crystal; symmetry; method; remark; result
MoMn2S2Se4; P3m1, trigonal; rVV10; -; "reflectivity at 589 nm 43.03 %; index of refraction n for 589 nm light 4.177; 589 nm extinction coefficient 1.589; index of refraction n for 193 nm light 1.167; 193 nm extinction coefficient 1.692"
VSrS3; Cmc2_1, orthorhombic; r²SCAN; doubtful: it includes the strain energy of another functional's geometry; E_f -1.51 eV atom⁻¹
Ru4TaNb3; P4/mmm, tetragonal; r²SCAN; -; "single-crystal elastic constant C33 359.2 GPa; single-crystal elastic constant C44 64.24 GPa; VRH Poisson's ratio 0.349; longitudinal sound velocity v_l (polycrystalline) 5.571 km s⁻¹; polycrystalline shear wave velocity 2.686 km s⁻¹; elastic Debye temperature θ_D 357.7 K"
TaZrK2N6; I4/mmm, tetragonal; PBEsol; -; density of electronic states g(E) within roughly 0.4 eV on either side of the Fermi level 1.015 states/eV per atom